[DFT-r2SCAN] Pd2Sb2Y (space group P4/nmm, #129): volume per atom = 22.1 A^3/atom
[DFT-r2SCAN] InAl3N2P2 (space group Pm), on the lattice of GaAl3N2P2: calculated electronic band gap = 0.60 eV
[DFT-PBEsol] AlN6Sc4Y (space group P4mm, #99), ε_biax = -2% in the (001) plane: strain component in the direction normal to (001) = 1.766 %
[LAK] HfSe6TiZr, 2D form, +1.5% in-plane biaxial strain: E_strain = 4.717 meV per atom, mean normal membrane stress (tension positive) = 1.225 N/m
[MACE-MPA-0 (machine-learned potential)] Li2Na2OSe (space group R-3m, #166): volume per atom = 18.6 A^3/atom
[DFT-PBE] SbTaC2 (space group P3m1): volume per atom = 17.2 A^3/atom
[DFT-PBE] ordered HfSe1.2Te0.8 (space group P3m1, #156) (remark: doubtful: it includes the strain energy of another functional's geometry): ΔHf = -1.22 eV per atom
[DFT-PBE] ordered TlGaSe1.5Te0.25S0.25 (space group Amm2, #38): ρ_calc = 6.439 g cm⁻³, average nearest-neighbor distance = 2.654 Å, lattice parameter along the a axis = 6.543 Å, b-axis length = 11.66 Å, c = 11.69 Å, ⟨d⟩ from the Tl site to its 10 NNs = 3.462 Å